Calculated properties

| Formula | Space group | Method | n_max − n_min | Index of refraction |
|---|---|---|---|---|
| Lu2ScAlO6 | P2_1/c, #14 | HSE06, of the electrons alone, at long wavelengths | 0.038 | 1.979 |